Q: What does r2SCAN give for As$_{2}$Ge$_{2}$NbTi [P4mm, No. 99]?
A: The quadrupole coupling size (Nb) is 33.5 MHz, the highest NQR line (Nb) is 5.59 MHz, the field gradient Vzz (Ge) is -12.2 ×10²¹ V/m², the field gradient's asymmetry (Ge) is 0.04, the quadrupole coupling size (Ge) is 57.7 MHz and the highest NQR line (Ge) is 9.62 MHz.

Task: estimate the r2SCAN+rVV10 result for INbO$_{2}$ [Pnma, No. 62].
Answer: quadrupole coupling size (I) 630 MHz and highest NQR line (I) 189 MHz

Q: What does r2SCAN+rVV10 give for CsS$_{5}$ScU [Cmcm, No. 63]?
A: The quadrupole coupling size (Sc) is 8.32 MHz and the highest NQR line (Sc) is 1.63 MHz.

Task: estimate the r2SCAN+U+rVV10 result for Li$_{2}$Mn(SO$_{4}$)$_{2}$·2H$_{2}$O [P2$_{1}$/c, No. 14].
Answer: quadrupole coupling size (Mn) 15.0 MHz, highest NQR line (Mn) 4.00 MHz, field gradient Vzz (S) -1.45 ×10²¹ V/m², field gradient's asymmetry (S) 0.55, quadrupole coupling size (S) 2.44 MHz and highest NQR line (S) 1.28 MHz

Task: estimate the r2SCAN result for TaMn4Zn [F-43m].
Answer: quadrupole coupling size (Mn) 29.3 MHz, highest NQR line (Mn) 8.20 MHz, field gradient Vzz (Zn) -0.65 ×10²¹ V/m², field gradient's asymmetry (Zn) 0.00, quadrupole coupling size (Zn) 1.90 MHz and highest NQR line (Zn) 0.571 MHz

Task: estimate the r2SCAN result for AuCrTi$_{2}$ [P4/mmm, No. 123].
Answer: quadrupole coupling size (Cr) 15.9 MHz and highest NQR line (Cr) 7.94 MHz

Q: What does r2SCAN+U give for Br$_{6}$KMgPu [P$\bar{3}$1c, No. 163]?
A: The quadrupole coupling size (Mg) is 0.428 MHz, the highest NQR line (Mg) is 0.125 MHz, the field gradient Vzz (Br) is -11.0 ×10²¹ V/m², the field gradient's asymmetry (Br) is 0.23, the quadrupole coupling size (Br) is 81.9 MHz and the highest NQR line (Br) is 41.3 MHz.

Task: estimate the r2SCAN result for C$_{6}$Cs$_{2}$FeN$_{6}$Na [P2$_{1}$/c, No. 14].
Answer: quadrupole coupling size (Na) 0.416 MHz, highest NQR line (Na) 0.233 MHz, field gradient Vzz (Fe) 12.2 ×10²¹ V/m² and field gradient's asymmetry (Fe) 0.10

Task: estimate the r2SCAN result for C54 Ge$_{2}$Ti [Fddd, No. 70].
Answer: quadrupole coupling size (Ge) 49.8 MHz and highest NQR line (Ge) 8.17 MHz

Task: estimate the r2SCAN result for AlCa$_{4}$Sn$_{3}$ [I4/mcm, No. 140].
Answer: quadrupole coupling size (Al) 0.217 MHz and highest NQR line (Al) 0.065 MHz

Task: estimate the r2SCAN result for CoNbNi$_{6}$ [C2/m, No. 12].
Answer: quadrupole coupling size (Co) 46.8 MHz and highest NQR line (Co) 9.97 MHz

Q: What does r2SCAN give for AgCaPdZn [R3m, No. 160]?
A: The quadrupole coupling size (Pd) is 112 MHz, the highest NQR line (Pd) is 33.7 MHz, the field gradient Vzz (Ag) is 9.78 ×10²¹ V/m², the field gradient's asymmetry (Ag) is 0.00, the field gradient Vzz (Zn) is 7.05 ×10²¹ V/m² and the field gradient's asymmetry (Zn) is 0.00.

Q: What does r2SCAN give for SrPdPt2Si2 [P-3m1]?
A: The quadrupole coupling size (Pd) is 39.5 MHz, the highest NQR line (Pd) is 11.9 MHz, the field gradient Vzz (Si) is 3.44 ×10²¹ V/m² and the field gradient's asymmetry (Si) is 0.00.

Task: estimate the r2SCAN result for InSn$_{2}$Zn$_{2}$ [P4/mbm, No. 127].
Answer: quadrupole coupling size (In) 125 MHz, highest NQR line (In) 20.9 MHz, field gradient Vzz (Sn) 7.64 ×10²¹ V/m² and field gradient's asymmetry (Sn) 0.26

Q: What does r2SCAN+rVV10 give for Br$_{5}$Cs$_{2}$NbS [I4mm, No. 107]?
A: The quadrupole coupling size (Nb) is 79.9 MHz, the highest NQR line (Nb) is 13.3 MHz, the field gradient Vzz (S) is -7.18 ×10²¹ V/m², the field gradient's asymmetry (S) is 0.00, the quadrupole coupling size (S) is 12.0 MHz and the highest NQR line (S) is 6.02 MHz.

Q: What does r2SCAN give for CaMgPt [P$\bar{6}$2m, No. 189]?
A: The quadrupole coupling size (Mg) is 3.45 MHz and the highest NQR line (Mg) is 0.982 MHz.

Task: estimate the r2SCAN result for MgPd2Ag6 [C2/m].
Answer: quadrupole coupling size (Pd) 45.0 MHz and highest NQR line (Pd) 13.5 MHz

Task: estimate the r2SCAN result for LaEuPd2 [Amm2].
Answer: quadrupole coupling size (Eu) 13.6 MHz and highest NQR line (Eu) 4.02 MHz

Task: estimate the r2SCAN+U result for NaNi(SO4)F [C2/c].
Answer: quadrupole coupling size (Ni) 25.0 MHz, highest NQR line (Ni) 12.6 MHz, field gradient Vzz (S) 0.52 ×10²¹ V/m², field gradient's asymmetry (S) 0.64, quadrupole coupling size (S) 0.873 MHz and highest NQR line (S) 0.465 MHz

Q: What does r2SCAN give for Al$_{2}$SiZr [I4/mmm, No. 139]?
A: The quadrupole coupling size (Al) is 0.968 MHz, the highest NQR line (Al) is 0.291 MHz, the field gradient Vzz (Si) is 6.53 ×10²¹ V/m² and the field gradient's asymmetry (Si) is 0.00.

Q: What does r2SCAN give for FeGe$_{2}$Mg$_{2}$Ru [Ibam, No. 72]?
A: The quadrupole coupling size (Ge) is 15.4 MHz and the highest NQR line (Ge) is 2.44 MHz.

Task: estimate the r2SCAN result for Ag$_{2}$CaMg$_{4}$ [P4$_{2}$/mnm, No. 136].
Answer: quadrupole coupling size (Mg) 4.76 MHz, highest NQR line (Mg) 1.41 MHz, field gradient Vzz (Ag) 6.54 ×10²¹ V/m² and field gradient's asymmetry (Ag) 0.18

Task: estimate the r2SCAN+rVV10 result for CsKPo [Pnma, No. 62].
Answer: quadrupole coupling size (K) 0.728 MHz, highest NQR line (K) 0.376 MHz, field gradient Vzz (Po) 3.02 ×10²¹ V/m² and field gradient's asymmetry (Po) 0.00

Task: estimate the r2SCAN result for BiHfTi$_{3}$ [C2/m, No. 12].
Answer: quadrupole coupling size (Bi) 89.9 MHz and highest NQR line (Bi) 14.2 MHz